Relaxed structures from a DFT study of interstitial H near the interface of SiO2 on Si(001)

They can include metastable forms and reference structures, such as a clean host or a free molecule. Learned potentials proposed many of the starting structures, and made any amorphous part.

A periodic cell (H13O172Si332, charge -1), relaxed in HSE06:
517
Lattice="12.1738 12.1738 0 -12.1738 12.1738 0 -0.3008 0.1299 29.8115" pbc="T T T"
O 0.969 8.33 0.036
O 0.968 20.505 0.032
O 5.982 6.083 0.131
Si -2.8 11.261 0.137
Si 9.369 11.262 0.143
O 5.98 18.259 0.13
O -8.35 13.55 0.251
O 3.824 13.553 0.252
Si 2.464 8.953 0.421
Si 2.463 21.13 0.419
O -1.738 10.113 0.519
O -1.741 22.288 0.518
Si 4.492 5.56 0.646
Si -9.902 13.097 0.57
Si 2.273 13.096 0.572
Si 4.489 17.735 0.645
Si -4.707 6.629 0.693
Si -0.445 7.683 0.66
Si -5.042 10.573 0.657
Si 7.128 10.572 0.663
Si -6.871 14.089 0.72
Si 5.302 14.095 0.722
Si -4.706 18.799 0.698
Si -0.447 19.86 0.656
Si -0.262 3.914 0.769
Si -0.261 16.087 0.769
Si -2.608 3.298 0.929
Si -2.607 15.47 0.93
O -2.302 12.503 1.025
O 9.871 12.503 1.03
Si -9.845 10.983 1.706
Si 2.331 10.981 1.706
Si 3.523 7.343 1.838
Si 3.522 19.519 1.835
Si 1.123 2.437 1.974
Si -0.068 5.876 2.011
Si -4.963 8.597 1.956
Si 7.211 8.595 1.959
Si -1.257 9.437 1.952
Si -6.052 12.253 1.952
Si 6.121 12.257 1.953
Si 1.123 14.61 1.974
Si -0.07 18.052 2.007
Si -1.258 21.612 1.952
Si -3.755 4.982 2.061
Si -7.346 15.914 2.076
Si 4.826 15.918 2.079
Si -3.755 17.151 2.064
Si -2.51 13.576 2.243
Si 9.663 13.58 2.245
Si 0.526 10.418 3.189
Si -7.994 11.562 3.167
Si 4.18 11.563 3.167
Si 0.524 22.594 3.188
Si 2.928 3.147 3.329
Si 1.773 6.646 3.278
Si -6.846 8.015 3.254
Si 5.328 8.013 3.256
Si 2.926 15.323 3.33
Si 1.77 18.823 3.275
Si -1.922 5.564 3.41
Si -3.129 9.098 3.354
Si 9.046 9.098 3.354
Si -5.53 16.463 3.425
Si 6.645 16.467 3.425
Si -1.921 17.738 3.409
Si -0.586 1.786 3.468
Si -4.364 12.866 3.458
Si 7.809 12.869 3.459
Si -0.586 13.958 3.467
Si 1.133 8.552 4.562
Si -7.419 9.807 4.645
Si 4.755 9.807 4.645
Si -8.623 13.401 4.575
Si 3.549 13.402 4.574
Si 1.131 20.727 4.56
Si -1.293 3.684 4.707
Si 2.37 4.921 4.737
Si -6.18 6.187 4.654
Si 5.994 6.183 4.655
Si -3.729 10.966 4.689
Si 8.446 10.967 4.688
Si -0.044 12.112 4.74
Si -1.293 15.857 4.705
Si 2.368 17.099 4.735
Si -0.045 24.288 4.741
Si -2.518 7.351 4.781
Si -4.967 14.663 4.804
Si 7.207 14.666 4.803
Si -2.517 19.524 4.781
Si -0.646 7.978 6.034
Si 2.935 9.161 5.988
Si -5.579 10.374 6.026
Si 6.597 10.374 6.023
Si -10.39 12.791 6.029
Si 1.784 12.791 6.029
Si -6.841 14.015 6.033
Si 5.332 14.017 6.029
Si 4.202 17.713 6.049
Si -0.646 20.154 6.035
Si 2.932 21.337 5.987
Si -3.107 3.081 6.09
Si 0.524 4.312 6.058
Si 4.205 5.534 6.052
Si -4.374 6.743 6.072
Si -1.909 11.562 6.06
Si 10.264 11.563 6.062
Si -3.105 15.254 6.088
Si 0.523 16.487 6.057
Si -4.372 18.914 6.07
Si 1.145 2.461 7.377
Si -3.744 4.911 7.422
Si -0.072 6.141 7.4
Si 3.568 7.358 7.389
Si -4.971 8.566 7.42
Si 7.206 8.565 7.415
Si -1.293 9.762 7.428
Si -9.815 10.974 7.39
Si 2.359 10.973 7.388
Si -6.19 12.202 7.388
Si 5.986 12.204 7.382
Si -2.503 13.41 7.404
Si 9.671 13.411 7.406
Si 1.144 14.636 7.375
Si -7.397 15.855 7.392
Si 4.774 15.859 7.386
Si -3.742 17.083 7.421
Si -0.071 18.316 7.4
Si 3.565 19.535 7.387
Si -1.291 21.938 7.431
Si 2.957 3.085 8.749
Si 4.173 11.583 8.749
Si -4.349 12.819 8.736
Si 7.821 12.82 8.735
Si -0.679 14.04 8.748
Si 2.955 15.262 8.743
Si -0.68 1.867 8.75
Si -1.903 5.528 8.755
Si 1.753 6.729 8.755
Si -6.791 7.95 8.774
Si 5.391 7.945 8.771
Si -3.131 9.15 8.778
Si 0.531 10.401 8.763
Si -8.004 11.585 8.757
Si -5.571 16.451 8.761
Si 6.596 16.455 8.759
Si -1.902 17.704 8.755
Si 1.751 18.909 8.756
Si -3.132 21.324 8.775
Si 0.532 22.582 8.767
Si -1.277 3.7 10.112
Si 2.367 4.903 10.118
Si -2.54 7.311 10.137
Si 1.119 8.554 10.092
Si -7.393 9.777 10.122
Si 4.785 9.775 10.112
Si -3.74 11.004 10.101
Si 8.434 11.004 10.096
Si -12.247 12.241 10.125
Si -0.077 12.235 10.118
Si -8.616 13.428 10.104
Si 3.56 13.429 10.091
Si -4.94 14.637 10.113
Si 7.228 14.641 10.109
Si -1.276 15.874 10.109
Si 2.368 17.08 10.115
Si -6.186 18.273 10.13
Si 5.978 18.276 10.128
Si -2.535 19.488 10.138
Si 1.123 20.735 10.096
Si 2.949 9.143 11.433
Si 10.252 11.638 11.449
Si -6.778 14.03 11.446
Si 5.388 14.028 11.443
Si 2.942 21.33 11.449
Si -3.121 3.109 11.457
Si 0.565 4.278 11.482
Si 4.173 5.501 11.511
Si -4.371 6.684 11.499
Si -0.697 7.926 11.457
Si -5.566 10.408 11.461
Si 6.609 10.406 11.454
Si -1.917 11.632 11.454
Si 1.743 12.844 11.478
Si -10.435 12.858 11.497
Si -3.112 15.283 11.464
Si 0.565 16.457 11.477
Si 4.164 17.679 11.519
Si -4.358 18.857 11.505
Si -0.696 20.116 11.459
Si -0.042 6.105 12.811
Si 3.527 7.35 12.837
Si -4.993 8.557 12.778
Si 7.187 8.557 12.775
Si -1.346 9.769 12.759
Si -9.847 10.98 12.774
Si 2.329 10.966 12.754
Si -6.176 12.234 12.829
Si 5.996 12.232 12.82
Si -2.497 13.476 12.818
Si 9.678 13.481 12.809
Si -7.376 15.818 12.84
Si 4.8 15.821 12.844
Si -0.033 18.29 12.805
Si 3.528 19.534 12.849
Si -1.338 21.961 12.766
Si 1.178 2.497 12.92
Si -3.74 4.872 12.9
Si 1.18 14.66 12.894
Si -3.731 17.042 12.914
Si 5.372 7.982 14.143
Si -3.189 9.199 14.106
Si 8.988 9.213 14.102
Si 0.5 10.324 14.074
Si -8.035 11.581 14.129
Si 4.137 11.558 14.112
Si 7.826 12.936 14.149
Si 0.492 22.532 14.102
Si -0.711 1.929 14.218
Si -1.84 5.5 14.168
Si 1.746 6.691 14.236
Si -6.807 7.995 14.16
Si -4.341 12.927 14.164
Si -0.684 14.071 14.213
Si -1.819 17.692 14.174
Si 1.733 18.892 14.246
Si -9.121 15.227 14.296
Si 3.046 15.195 14.282
Si -5.602 16.404 14.268
Si 6.571 16.403 14.271
Si -2.459 7.394 15.401
Si -3.797 11.063 15.43
Si 8.374 11.08 15.421
Si -0.109 12.137 15.414
Si -12.274 12.197 15.427
Si -2.452 19.589 15.411
Si -6.198 6.175 15.475
Si 1.063 8.539 15.524
Si -7.41 9.806 15.534
Si 4.773 9.788 15.522
Si -6.195 18.347 15.473
Si -1.26 3.741 15.633
Si 2.472 4.914 15.615
Si -8.593 13.307 15.616
Si 3.584 13.274 15.61
Si -1.252 15.891 15.625
Si 2.499 17.083 15.59
Si 1.056 20.746 15.556
Si -5.032 14.575 15.744
Si 7.143 14.573 15.744
H 1.106 2.568 16.312
Si -4.229 6.597 16.636
Si -4.229 18.781 16.624
Si 6.439 10.93 16.747
Si -1.88 11.376 16.728
Si 10.285 11.445 16.713
Si -0.898 8.4 16.848
Si 2.834 9.35 16.796
Si -9.349 9.408 16.822
Si -5.737 10.943 16.753
Si 1.774 12.268 16.786
Si -10.407 12.359 16.818
Si -3.286 3.572 16.866
Si 0.765 4.013 16.925
Si -3.29 15.744 16.872
Si 0.683 16.496 16.915
Si -0.923 20.643 16.866
Si 4.301 5.581 16.98
Si -6.648 13.225 16.987
Si 5.528 13.215 16.979
Si 4.3 17.773 16.998
O -3.903 5.075 17.129
O -3.87 17.259 17.108
O -1.42 9.892 17.242
O -1.444 22.133 17.237
O 2.33 10.818 17.298
O -9.86 10.874 17.303
O 0.388 5.578 17.527
O 0.396 17.941 17.606
H -7.379 16.535 17.687
H 4.778 16.553 17.713
O -4.328 7.65 17.878
H -2.115 12.244 17.912
H 10.018 12.309 17.892
O -4.325 19.817 17.881
O 3.09 8.424 18.135
O -5.294 10.175 18.148
O 6.873 10.164 18.146
O 1.27 12.931 18.185
O -10.887 12.97 18.246
O 1.058 15.511 18.162
O 3.081 20.638 18.156
O -0.754 7.725 18.315
O -2.966 3.092 18.403
O -2.957 15.294 18.413
O -0.842 20.01 18.37
O 1.081 3.439 18.476
Si 4.158 7.294 18.624
Si 4.147 19.504 18.637
Si -0.403 6.209 18.757
Si -5.142 8.696 18.785
Si 7.028 8.686 18.789
Si -0.47 18.522 18.833
O -6.627 8.086 18.945
O -1.791 5.422 19.007
O 5.546 8.072 18.951
Si 1.591 14.259 19.025
O -1.799 17.638 19.004
Si 1.607 2.089 19.15
Si -7.541 13.483 19.223
Si 4.603 13.493 19.194
O 3.2 14.351 19.228
O -8.946 14.308 19.336
Si -2.487 4.1 19.587
Si -2.51 16.319 19.592
O -7.785 11.978 19.825
O 4.304 12.009 19.815
O 0.437 6.268 20.128
O 3.732 6.709 20.105
O 3.74 18.906 20.118
O -4.339 8.84 20.175
O 7.832 8.832 20.18
O -6.492 14.26 20.187
O 5.632 14.266 20.179
O 0.413 18.528 20.165
O 0.787 14.151 20.427
O -3.768 16.812 20.448
O -1.413 3.32 20.472
O -3.747 4.588 20.455
O -1.428 15.558 20.48
O 0.812 1.869 20.553
H -10.002 10.988 20.587
H 2.118 10.999 20.621
O -6.089 17.914 20.813
O 6.096 17.888 20.773
H 2.393 7.921 21.013
O -3.461 11.152 21.132
Si -8.672 11.363 21.058
Si 3.452 11.387 21.071
O 8 13.623 21.103
O -4.136 13.658 21.128
H 2.422 20.135 21.085
Si -0.632 2.139 21.212
O 8.695 11.132 21.175
O -1.562 13.025 21.156
O 10.588 12.992 21.193
Si -0.631 14.359 21.171
Si 4.696 6.348 21.374
Si 4.73 18.52 21.364
Si -4.895 4.898 21.513
Si -4.042 9.693 21.512
Si 8.107 9.675 21.53
Si -5.601 14.195 21.527
Si 6.546 14.183 21.507
Si -4.903 17.097 21.535
Si 0.538 6.907 21.594
Si 0.545 19.136 21.648
O 1.705 8.017 21.677
O -7.943 10.066 21.692
O 4.205 10.107 21.708
Si -3.043 12.604 21.672
Si 9.101 12.597 21.691
O 1.725 20.228 21.739
O -0.845 7.618 22.02
O -5.455 15.692 22.115
O 6.703 15.677 22.1
O -0.839 19.844 22.058
O -7.09 7.671 22.207
O 5.012 7.685 22.211
O -8.787 12.491 22.217
O 3.341 12.525 22.222
O 3.998 5.216 22.287
O -5.428 9.787 22.324
O 6.71 9.767 22.32
O 4.026 17.394 22.282
O -2.95 9.021 22.469
O -2.994 21.165 22.502
O 0.791 5.673 22.614
Si -6.914 9.229 22.594
Si 5.217 9.237 22.6
O 5.853 13.243 22.64
O 0.79 17.869 22.623
O -0.423 2.633 22.74
O -6.292 13.255 22.662
O -0.382 14.827 22.699
O -4.411 5.802 22.767
O -4.391 17.99 22.786
O -2.219 4.554 23.214
Si -1.771 8.211 23.181
Si -7.823 13.3 23.217
Si 4.334 13.308 23.218
O -8.275 14.843 23.167
O 3.898 14.856 23.183
O -2.194 16.735 23.204
Si -1.788 20.402 23.219
O -3.118 12.676 23.289
O 9.013 12.713 23.306
Si 3.873 4.221 23.554
Si 3.892 16.411 23.557
Si -1.152 15.678 23.836
Si -1.178 3.507 23.862
Si -3.229 5.638 23.856
Si -3.206 17.807 23.869
Si 1.083 5.306 24.145
O -2.447 7.029 24.066
O -2.422 19.195 24.099
O -0.89 9.121 24.199
O -7.168 9.403 24.193
O 4.983 9.409 24.203
Si 1.09 17.491 24.152
O -0.917 21.328 24.228
O 2.456 4.49 24.262
O 2.475 16.701 24.259
O -0.851 12.41 24.477
O 11.29 12.417 24.493
Si -2.3 13.102 24.603
Si 9.844 13.118 24.62
O -7.135 16.69 24.645
O -0.088 4.337 24.719
O -7.93 12.631 24.697
O 4.249 12.632 24.695
O -2.047 14.688 24.74
O -0.065 16.494 24.709
O 5.052 16.701 24.654
O -2.071 2.528 24.784
O 1.174 6.66 25.006
O -10.482 12.003 24.974
O 1.712 11.985 24.979
O 1.148 18.842 25.017
O 4.805 7.045 25.16
O 4.798 19.225 25.173
O -3.78 5.125 25.278
O -3.751 17.273 25.284
Si -6.738 8.503 25.47
Si 5.431 8.5 25.469
O -5.116 8.492 25.637
O 7.055 8.502 25.632
Si 0.236 12.135 25.621
Si -11.954 12.153 25.626
Si 4.949 5.596 25.846
Si -0.989 9.347 25.807
Si -9.091 12.279 25.768
Si 3.098 12.273 25.774
Si -0.999 21.543 25.838
O -3.075 12.631 25.918
O 9.066 12.628 25.925
Si 4.946 17.776 25.858
O -2.577 9.398 26.088
O -2.586 21.586 26.126
O -0.237 10.716 26.279
O -0.243 22.912 26.301
Si 1.135 7.36 26.455
O 2.261 8.519 26.509
Si 1.126 19.54 26.469
O 2.264 20.686 26.514
O 0.32 1.299 26.601
O -0.3 8.106 26.605
Si -4.086 9.263 26.628
Si 8.072 9.266 26.643
O 0.329 13.453 26.599
O -0.301 20.299 26.624
O -8.88 11.004 26.732
O 3.317 11.001 26.74
O -9.263 13.562 26.748
O -5.886 17.884 26.727
Si -4.419 5.072 26.752
O 3.693 5.2 26.761
O -4.683 10.757 26.818
O 7.466 10.756 26.84
O 2.918 13.558 26.752
Si -4.411 17.238 26.75
O 3.684 17.373 26.761
O 6.277 17.89 26.751
O -7.362 8.992 26.886
O 4.811 8.971 26.892
Si -3.866 12.098 27.198
Si 8.285 12.099 27.211
O -4.695 15.721 27.208
O 7.478 15.725 27.206
Si -8.859 9.482 27.263
Si 3.318 9.476 27.265
Si -10.61 14.091 27.481
Si 1.567 14.084 27.481
O 1.756 3.538 27.641
O 1.406 6.192 27.564
O 1.753 15.706 27.637
O 1.397 18.363 27.568
Si 2.493 4.993 27.808
O -3.453 5.885 27.772
O -4.872 13.21 27.775
O 7.283 13.214 27.788
Si 2.486 17.164 27.811
O -3.453 18.056 27.773
O -3.986 8.481 28.037
O -4.011 20.645 28.044
O -2.835 11.724 28.383
O 9.325 11.728 28.389
Si -4.873 14.687 28.427
Si 7.295 14.696 28.429
Si -3.434 7.158 28.805
Si -3.438 19.328 28.809
O -9.167 9.391 28.852
O 3.006 9.385 28.853
O -10.888 13.383 28.911
O 1.287 13.38 28.913
H -0.168 4.281 29.17
H -6.127 10.49 29.224
H 6.043 10.489 29.231
H -0.163 16.45 29.171
O 3.175 5.174 29.269
O -6.269 14.761 29.259
O 5.9 14.779 29.264
O 3.17 17.345 29.27
O -1.913 19.602 29.347
O -1.91 7.422 29.351
O -3.612 14.989 29.381
O 8.559 14.993 29.381
